DFT-PBEsol gives a neutral Rb-on-K antisite in RbK2Bi (Fm-3m) (32-atom cell, from the pure elements) a formation energy of 0.11 eV.
r²SCAN+SOC predicts that neutral antisite niobium on the aluminum sublattice (next to 2 Al, 4 Cu, 3 Nb and 3 Ta) in Al2Cu2NbTa (Amm2) (36-atom simulation cell, with respect to the elemental phases) (remark: doubtful: it includes the strain energy of another functional's geometry) has a formation energy of 1.65 eV.
rev-vdW-DF2 gives a neutral Sb-on-As antisite in Sb3AsTe3 (C2/m) (42-atom cell, from the pure elements) (remark: doubtful: it includes the strain energy of another functional's geometry) a formation energy of 0.01 eV.
PET-OMat-S (machine-learned potential) gives neutral antisite niobium on the tungsten sublattice in Mo5WNb4 (P4/mmm) (40-atom simulation cell, with respect to the elemental phases) a formation energy of -0.12 eV.
r²SCAN+rVV10 gives a neutral copper interstitial defect in In8P3As4Sb (R3m) (48-atom simulation cell, with respect to the elemental phases) (remark: doubtful: it includes the strain energy of another functional's geometry) a formation energy of 1.69 eV.
SG4 predicts that a neutral missing calcium atom in CuIrCa2N (P4/mmm) (30-atom simulation cell, with respect to the elemental phases) (remark: doubtful: it includes the strain energy of another functional's geometry) has a formation energy of 2.60 eV.
HSE06+D3(BJ) predicts that a neutral missing hafnium atom (site 3 of 4) in Hf2Se3Te (P3m1) (36-atom simulation cell, with respect to the elemental phases) (remark: doubtful: it includes the strain energy of another functional's geometry) has a formation energy of 5.34 eV.
PET-OMat-S (machine-learned potential) predicts that a neutral lithium interstitial defect in matlockite-type yttrium oxychloride (24-atom simulation cell, with respect to the elemental phases) has a formation energy of 1.18 eV.
DFT-HSE06 gives neutral antisite iron on the platinum sublattice (next to 11 Fe and 1 Mn) in PdPt2Fe8Mn (Pm) (24-atom simulation cell, with respect to the elemental phases) (remark: not the ground state; doubtful: it includes the strain energy of another functional's geometry) a formation energy of 1.15 eV.
mBEEF gives neutral interstitial aluminum in Al4CoIr2 (R-3m) (28-atom simulation cell, with respect to the elemental phases) (remark: doubtful: it includes the strain energy of another functional's geometry) a formation energy of -0.63 eV.
DFT-PBEsol gives a neutral missing sulfur atom (next to 4 Cd) in ZnCd5S2Te4 (P1) (24-atom simulation cell, with respect to the elemental phases) a formation energy of 2.58 eV.
DFT-PBEsol predicts that a neutral Ti vacancy (site 2 of 2) in Ti3Nb3Ir2 (Pmm2) (32-atom cell, from the pure elements) has a formation energy of 3.11 eV.
MS-B86bl gives a neutral Se-on-Sn antisite in a sheet of PdSnSe4 (36-atom cell, from the pure elements) (remark: doubtful: it includes the strain energy of another functional's geometry) a formation energy of 1.84 eV.
SevenNet-0 (machine-learned potential) predicts that a neutral missing oxygen atom (next to 1 Hf and 2 Ti) in TiHf2GeO8 (P2/m) (24-atom simulation cell, with respect to the elemental phases) has a formation energy of 5.27 eV.
r²SCAN+D3(BJ)-ATM predicts that a neutral missing oxygen atom in GaLa3O (C2/m) (30-atom simulation cell, with respect to the elemental phases) (remark: doubtful: it includes the strain energy of another functional's geometry) has a formation energy of 6.39 eV.
MACE-MPA-0 (machine-learned potential) gives a neutral carbon interstitial defect in SnRh6Cr (P4/mmm) (32-atom simulation cell, with respect to the elemental phases) a formation energy of 0.53 eV.